A C atom (bonded to 3 H and C; one of 2 alike) of intact adsorbed 3-hexyne on Mo(110) (clean surface) (adsorbate coverage of 0.89 per nm²) was studied in r²SCAN ΔSCF on r²SCAN+rVV10 geometries (remark: its lab check passed, but had no case like this), where its BE(C 1s) relative to the Fermi edge with single-line experimental calibration equals 284.86 eV.